1. Li2GeSe3 [Cc]: GGA-PBEsol mean bond length at the Li site for 4-fold coordination 2.556 angstrom